Simulation summary

compound, space group, case, functional, computed largest energy gap near the Fermi level [eV], computed HOMO-LUMO gap [eV]
trigonal ordered Ge0.0625Si0.9375, P3m1, "substitutional P on the Si site (P_Si) (site 1 of 15), 1 in 45", rSCAN, 0.304, 0.000
orthorhombic ScAlTa2O8, Imm2, "substitutional N on the O site (N_O) (site 1 of 4), 1 in 24", PBE, 2.005, 0.554
orthorhombic ordered Ge0.75Si0.25O2, Pmmm, "substitutional Sb on the Ge site (Sb_Ge) (site 3 of 3), 1 in 12", PBEsol, 1.645, 0.000
rhombohedral LiSbTe2, R-3m, under -1% of biaxial strain in the (0001) plane (on the ordered crystal's own axes), revPBE+D3(BJ), 0.790, 0.790